low-cristobalite SiO₂(101) (single-silanol coverage: 4.9 nm⁻²), band of the O-H stretch of hydrogen-bonded OH bonded to Si (one mode per cell) at the reacting site before the step O-MoCl4* + N2H4 → O-MoCl3(NHNH2)* + HCl (earlier: MoCl5 binds at O-H and loses Cl as HCl), 1.6 nm² supercell | rev-vdW-DF2 (remark: such values missed their lab check in r2SCAN+rVV10) | harmonic vibrational frequency 3485 1/cm
interstitial O in the subsurface of Al-terminated θ-CuAl₂(001), weakest-bound of 4 O_ads per cell (5.5 nm⁻²) taken to its lowest-energy site with depth between 2.15 and 5 Å, the rest remaining O_ads | rev-vdW-DF2 (remark: this method missed its lab check on pure metals) | energy difference ΔE with respect to O at the surface adsorption site 1.01 eV
H out-diffusion at Sc-terminated ScSi(010), axes c < a < b, the most weakly bound atom of an adsorbed layer of 10.3 H atoms/nm² (6 per cell), with the others left on the surface, from its most stable site up to 2.15 Å deep to that on the surface | rev-vdW-DF2 (remark: not checked against measurements) | overall classical barrier height (ZPE excluded) 0.44 eV | zero-point energy correction to the barrier -0.01 eV | attempt frequency at 300 °C 9e+12 s⁻¹
CH2CH2OH adsorbed on Mo(110) precovered with 1.1 PhMe per nm², 1.75 nm² surface supercell | rev-vdW-DF2 (remark: this method missed its lab check on clean surfaces) | formation energy relative to CH₄(g), H₂O(g) and H₂(g) 1.01 eV
formation of 2 O* from surface-bound O₂ on the (211) facet of Rh with CH₂CHCH₂ already adsorbed at an areal density of 2.8 nm⁻², 1.07 nm² surface supercell | harmonic transition-state theory on RPBE//rev-vdW-DF2 (remark: the layer rearranges into a higher form than its reference, and a lower one may exist) | 300 °C reverse rate constant per site at unit coverages, log10(k/s⁻¹) -3.9
gas-phase ion-pair formation e⁻ + SbMe2(NEtMe) → SbMe(NEtMe)⁺ + CH3⁻ + e⁻ | ωB97M-V//ωB97X-D3(BJ) (remark: not checked against measurements) | 0 K thermochemical threshold energy 8.74 eV
pristine (0001) face of the α polymorph of Al₂O₃, ordered monolayer of the carboxylic acid C7HF5O2 (R-COOH → RCOO* + H*, R = pentafluorophenyl, H* on a surface anion) | optB88-vdW on rev-vdW-DF2 geometries (remark: not checked against measurements; a small difference, which magnifies errors; at one density or more, a surface atom has sunk, which raises the work function, and another form may be as low) | energy change per molecule added on taking the packing density from 2.04 to 2.56 per nm² (negative if energy is released) -1.8 eV
Si₀.₅Ge₀.₅(100)-(2×1) with the dangling bond of every dimer atom saturated by one H, Ga atom (in C2H6Ga; bonded to 2 C, and to Si of the surface) of the adsorbed product of the step Si-H* + GaMe3 → Si-GaMe2* + CH4, θ = 0.82 nm⁻² | HSE06 ΔSCF on r²SCAN+rVV10 geometries (remark: its lab check passed, but had no case like this; one random arrangement of the alloy; its calibration, in a metal, may not carry over; the product may have lower forms) | E_B(Ga 2p3/2) (adsorbate-free surface E_vac = 0, calibrated to one experimental line) 1121.76 eV